Computed values

At the DFT (r2SCAN) level, a defect pair of F replacing O and Sc replacing Hf in monoclinic HfO2 (space group P21/c, monoclinic) (net charge 0, at the O lattice position having 3 Hf atoms 2.04 to 2.14 Å away) (remark: such values missed their lab check, which had only other elements; the frozen core may make Hf's shifts 10 to 20% too large) shows a Hf 4f binding energy shift relative to defect-free bulk in the initial-state approximation (single atom 2.8 Å from the defect centre) of 0.20 eV and a Hf 4f binding energy shift relative to defect-free bulk in the initial-state approximation (single atom 3.1 Å from the defect centre) of 0.26 eV.